Computed values

r2SCAN gives rhombohedral LiNO3 (space group R-3c) a high-frequency dielectric constant ε∞ (r2SCAN) of 2.56.
a learned potential, harmonic, on a structure that the potential relaxed and DFT didn't gives hexagonal Hf2AlB6 (space group P6/mmm) a lowest Γ-point optical phonon frequency from a machine-learned potential (negative if imaginary) of 115 1/cm, a highest zone-centre mode wavenumber from an ML force field neglecting LO/TO splitting of 889 1/cm, a lowest phonon frequency at cell-doubling wavevectors from a machine-learning potential (negative if imaginary) of 29 1/cm, a largest imaginary phonon frequency from a machine-learning potential (given as negative, 0 if none) of 0 1/cm, a MLIP maximum phonon frequency of 889 1/cm and a MLIP-predicted mean phonon wavenumber of 486 1/cm.
r2SCAN gives the (0001) surface of La3Ge2 (space group R-3) a workfunction of 2.58 eV.
r²SCAN+rVV10 gives SnGe3(SeO3)8 (space group P21/c) a volume per atom of 13.4 Å^3/atom.
r2SCAN predicts that La2OS (space group R-3m) has a modulus of elasticity in shear of 54 GPa and a modulus of elasticity in tension of 138 GPa.
r2SCAN gives GaB6 (space group C2/m) a volume per atom of 8.9 Å^3/atom.
r2SCAN predicts that Ga2Sn2S5 (space group Pna21) has a modulus of elasticity in shear of 17 GPa and a modulus of elasticity in tension of 42 GPa.
r2SCAN predicts that rhombohedral K3Na9BiNb3O16 (space group R3m) has a volume per atom of 13.9 Å^3/atom.
HSE06 gives PrLuO3 perovskite (remark: 4f levels left out) a calculated energy band gap of 6.22 eV.
r2SCAN gives tetragonal Mg2Pd2In (space group P4/mbm) a B0 of 86 GPa.
r²SCAN+rVV10 gives a (0001)-oriented surface of rhombohedral SnV2I6 (space group R3m) a specific surface energy of 0.11 J/m^2.
r²SCAN+rVV10 predicts that monoclinic CsLa2AgSe4 (space group C2/m) has a magnetic moment of 0.00 μ_B/atom.